tetragonal magnesium cadmium lead phosphide (MgCdPb2P4) in I-4, No. 82 by DFT-r2SCAN -> energy of formation -0.11 eV/atom